First-principles data

Calculations on an In atom (with a share of the trapped electrons; neighbours O at 2.05, 2.16, 2.20, 2.31 and 2.42 Å; nearest metal Zn at 2.98 Å; 2.14 Å from the defect) at an O vacancy holding one H (charge -1; as H on metal; the missing O was bonded to 1 In, 1 Ga and 2 Zn; nearest metals In at 1.4 Å, In at 2.1 Å, In at 2.1 Å, Zn at 3.0 Å and Ga at 3.4 Å) in amorphous multicomponent oxide with In, Ga and Zn cations in a mole ratio of 4:2:3 with DFT (r2SCAN) (remark: not checked against measurements; a learned potential made the glass; metals trap two of the electrons, and in HSE06 such forms are almost never as stable as charge +1; without the cell's charged background, about 0.2 eV higher per unit of positive charge; with the core hole its sign may differ) yield an initial-state indium 1s core-electron binding energy minus its mean value in the film without defects of 0.03 eV and a defect-induced initial-state shift in the In 1s binding energy of the same atom of 0.09 eV.